crystal & case & theory & remark & ground-state Bader charge of O [e] & Bader charge of O with the core hole (hole charge included) [e] \\
\hline
α-cristobalite SiO2(101) with 4.9 single silanols per nm² & surface O atom (bonded to Si, and to Al of the adsorbate; 0.3 Å below the adsorbate-free surface's top heavy atom) beside the adsorbed product of the step O-AlMe2* + NH3 → O-AlMe(NH2)* + CH4 (earlier: AlMe3 monomer binds at O-H and loses Me as CH4), coverage 0.61 per nm² & r²SCAN on r²SCAN+rVV10 geometries & the product may have lower forms & -1.63 & -0.89 \\
aminated monoclinic HfO2(001), with 3.8 bridging NH2 and 3.8 bridging OH per nm² & surface O atom (bonded to H and 2 Hf; donating an H bond to Br; 0.4 Å below the adsorbate-free surface's top heavy atom) beside reacted HBr (split into Br (on Hf) and H (on O)), coverage 0.95 per nm² & r²SCAN on r²SCAN+rVV10 geometries & the surface is metastable, as it has a lower form; other products may be lower & -1.33 & -0.83 \\